## AsB in F-43m, under a constant hydrostatic pressure of 8 GPa, in shear on (111) along [11-2], other stresses relaxed, stress and strain counted from the hydrostatic state
DFT (r2SCAN) results
separation of the boron–arsenic neighbours most extended by the load when sheared to 17.5% strain: 2.083 angstrom
separation of the boron–arsenic neighbours most extended by the load when sheared to 21% strain: 2.091 angstrom
separation of the boron–arsenic neighbours most extended by the load when sheared to 24.5% strain: 2.099 angstrom
separation of the boron–arsenic neighbours most extended by the load when sheared to 28% strain: 2.107 angstrom
separation of the boron–arsenic neighbours most extended by the load when sheared to 31.5% strain: 2.117 angstrom
separation of the boron–arsenic neighbours most extended by the load when sheared to 35% strain: 2.128 angstrom

## near-interface O vacancy at SiO2 on fully relaxed Si0.25Ge0.75(001), 0.1 Å into the Si0.25Ge0.75 from interface 1, total charge 0, reaction: Si-Si + H2 → Si-H + H-Si
hybrid DFT (HSE06) results
remark: one path at one site in one model; may include a change elsewhere in the stack; not checked against measurements
activation energy for the reverse reaction, E_a,r: 2.09 eV

## P42/nmc tetragonal HfO2, Ba on 6.25% of cation sites, compensating O vacancies on 3.12% of O sites, clamped to the polar phase's (001) plane at -2% biaxial strain, in its own lowest orientation, one quasi-random Hf30Ba2O62 cell
DFT (PBEsol) results
remark: not checked against measurements; the tetragonal cell is distorted, and is tetragonal only on average
shortest pseudocubic lattice parameter: 4.916 angstrom
length of the middle pseudocubic axis: 5.168 angstrom
longest pseudocubic lattice constant: 5.233 angstrom

## layered hexagonal (held flat) AlN with Mg on 12.5% of the cation sites and Hf on 12.5% of the cation sites, with the dopants filling whole columns along c, stress-free, Al36Mg6Hf6N48 cell
DFT-LDA results
remark: not checked against measurements
energy relative to the wurtzite phase: 108.8 meV per formula unit

## Ho-doped monoclinic ZrO2 (P21/c) with Ho on 18.8% of cation sites and charge-compensating vacancies on 4.69% of O sites, stress-free, one quasi-random Zr26Ho6O61 cell
DFT (r2SCAN) results
remark: not checked against measurements
ε_∞ (mean): 4.61

## sphalerite (SZn), vacant S site (VS), net spin 1 μB at charge +1 and 0 μB at charge 0
DFT (r2SCAN) results
remark: one charge is never the lowest (negative U); one vibration describes it poorly; from an extrapolated curve; such barriers missed their lab check, and real ones can be far lower
E_b (Marcus), electron capture, q = +1: 0.10 eV
non-radiative hole-capture barrier by Marcus theory, starting from charge state 0: 0.04 eV

## alpha-Al2O3, pair made of a Zr-for-Al substitution and a Ga-for-Al substitution (ZrAl–GaAl), in its lowest form at each charge
DFT (r2SCAN) results
remark: not checked against measurements
lowest principal value of the force dipole tensor at defect charge q = -1, Fermi level at the top of the valence band (positive when it dilates the crystal): 22.7 eV
P_2 (principal elastic dipole components ordered P_1 ≤ P_2 ≤ P_3, positive = expansive), q = -1, E_F = E_VBM: 41.9 eV
maximum eigenvalue of the elastic dipole tensor P_ij for q = -1 and E_F = E_VBM (positive = expansive): 41.9 eV

## a single W adatom on Mo(110) with Au in a quarter of its top layer
transition-state theory on r²SCAN+rVV10 results
remark: not checked against measurements; the adatom is metastable, as it's lower once it enters or rearranges the surface; the added element's arrangement is assumed
Γ_hop per path in the easiest direction at 25 °C: 1.4e-13 s⁻¹
Γ_hop per path in the easiest direction at 100 °C: 1.6e-08 s⁻¹
Γ_hop per path in the easiest direction at 250 °C: 0.0098 s⁻¹
Γ_hop per path in the easiest direction at 400 °C: 16 s⁻¹

## amorphous Al3O3N, reaction Al-O + H2 → Al-H + H-O of one molecule with one Al-O bond, at one 1.78 Å bond picked for a low product, with the attacked Al bonded to 4 O and 1 N, and the leaving O to 3 Al at angles of 131° and 134° to the bond
PBE0-D3(BJ) on r²SCAN+rVV10 geometries results
remark: a learned potential made the glass
theoretical band gap E_g at Γ of the pristine host (no molecule present): 5.47 eV
theoretical zone-centre energy gap of the cell before the neighbouring molecule reacts: 5.63 eV

## (10-10) surface of β-Si3N4 bearing 4.5 NH2 and 4.5 NH per square nanometer, band of the N-H stretch of NH bonded to two Si (2 modes per cell) at the reacting site after the step N-H* + Hf(NMe2)4 → N-Hf(NMe2)3* + HNMe2, 1.3 nm² cell
r²SCAN+rVV10 results
remark: such values missed their lab check in r2SCAN+rVV10; the product may have lower forms
intensity-weighted mean harmonic frequency: 3548 cm-1
anharmonicity-corrected wavenumber (Morse model): 3389 cm-1
harmonic wavenumber with deuterium substituted for hydrogen: 2593 cm-1

## HF-modified (0.7 nm⁻²) reconstructed a-SiO2 surface with OH, recoil ejection of Si(OH)2 from the surface, kick along the outward normal to the group Si(OH)2 as a whole, which has 2 Si-O bonds to the surface and whose Si lies 2.52 Å below the highest atom, 1.45 nm² cell at 0 K
RPBE on r²SCAN geometries results
remark: not checked against measurements; a learned potential made the glass
neutral Si(OH)2 removal energy at frozen geometry: 9.69 eV

## amorphous In-Ga mixed oxide with a molar In-to-Ga ratio of 1:1, O atom (bonded to 3 Ga at 1.87 to 1.93 Å), defect-free, quenched sample 5
HSE06 on r²SCAN geometries results
remark: such values missed their lab check; a learned potential made the glass
¹⁷O quadrupole coupling constant (C_Q): 6.50 MHz

## rutile SnO2 in P42/mnm, Ag on Sn's site, net spin 0 μB at charge +1 and 1 μB at charge 0
DFT (r2SCAN) results
total mass-weighted distortion ΔQ (+1/0): 1.41 amu^½ Å
max. atomic displacement, +1/0: 0.14 angstrom

## Sc at the coincidence interface of Mo(110) with N-terminated TiN(111), one solute atom per 0.98 nm², matched at 14:13 surface cells, rotated by 0.8°, TiN strained by 0.2% and -2.7%
RPBE results
remark: the same calculation in r2SCAN missed its lab check; an idealized interface, with no sites tried inside the TiN; the fracture surfaces are metastable
ΔW_sep per solute atom (Rice-Wang), solute on the Mo fracture surface, negative for embrittlement: 0.38 eV

## P-for-Hf substitution at the (010)-plane 180° ferroelectric domain wall in o-phase (Pca2_1) Hf0.5Zr0.5O2, with the tetragonal pattern reversed and the polar layers in register, which is locally Pbca, cations ordered in planes that alternate along c, charge +1, defect at (0, 0, 0) of the non-polar parent's cell, one defect per 53 Å² of wall, wall moving with oxygen crossing the cation plane
HSE06 on r²SCAN+rVV10 geometries results
remark: not checked against measurements; the defect partly reverses its neighbours; a lower path may be missing; uncorrected for its images' field, which can attract the wall
E_b (wall step through the defect, easier direction): 1.271 eV
ΔE‡ of the domain-wall step through the defect, harder direction: 1.469 eV
overall energy barrier for the domain wall to pass the defect, easier direction: 1.831 eV
overall energy barrier for the domain wall to pass the defect, harder direction: 1.832 eV

## amorphous indium silicon oxide (In:Si = 5:1 in atomic ratio) with interstitial hydrogen, mean over sites
hybrid DFT (HSE06) results
remark: a learned potential made the glass; not checked against measurements; some of its traps are shallow in r2SCAN, and may ionise in a larger cell
energy of a hydroxyl with two nearby trapped electrons relative to the hydride in charge state -1: -0.74 eV